{"compound": "C replacing O, plus added H, near the interface of an amorphous Al2O3 layer on amorphous InGaZnO4", "system": "within non-crystalline InGaZnO4, 3.5 Å from interface no. 2", "method": "HISS", "remark": "one site in one model; a metastable level in HSE06; the glass itself may hold the carrier; includes a wider rearrangement of the stack; an unsure charge correction; the same calculation in HSE06 missed its lab check", "transition level above valence band of amorphous InGaZnO4 (+3/+2) [eV]": 3.41, "transition level above valence band of amorphous InGaZnO4 (+2/+1) [eV]": 2.67}
{"compound": "C substituting for O near the a-SiO2/a-InGaZnO4 interface", "system": "within non-crystalline InGaZnO4, 2.2 Å from interface no. 2", "method": "TASK", "remark": "one site in one model; one charge is only metastable; the glass itself may hold the carrier; includes a wider rearrangement of the stack; an unsure charge correction; the same calculation in HSE06 missed its lab check", "transition level above valence band of amorphous InGaZnO4 (+6/+4) [eV]": 2.70}
{"compound": "oxygen interstitial near the heterointerface of an amorphous HfO2 film on amorphous InGaZnO4", "system": "3.2 Å into the amorphous HfO2 from interface 2, bonded to 1 Hf + 1 O at charge +2, bonded to 1 Ga + 2 In + 1 Zn at charge -2", "method": "TASK", "remark": "one site in one model; one charge is only metastable; the glass itself may hold the carrier; not converged with the cell's size; its depth differs with its charge; the same calculation in HSE06 missed its lab check", "transition level above valence band of amorphous InGaZnO4 (+2/+1) [eV]": 0.22}